Within optB86b-vdW, Y2NiCuC [P4/mmm] is found to have an atomic volume of 17.5 A^3/atom. Within revTPSS, TiTaCr4 [F-43m] is found to have an atomic volume of 13.2 A^3/atom. Within PBEsol, ZnScZr2 [P4mm] is found to have an atomic volume of 20.2 A^3/atom. ordered Cd0.25Hg0.75S [P-43m] was studied in PBEsol, where its atomic volume equals 25.4 A^3/atom. Rb2Ag2TiSe4 [C222] was studied in PBEsol, where its atomic volume equals 27.8 A^3/atom. Within r2SCAN, La2Cu2GeAl [P-6m2] is found to have an atomic volume of 22.9 A^3/atom. Within PET-OMAD-S (machine-learned potential), Zr3Pt4P4 [I-42m] is found to have an atomic volume of 17.2 A^3/atom. Al3AsSb2 [P3m1] was studied in LDA, where its atomic volume equals 26.3 A^3/atom.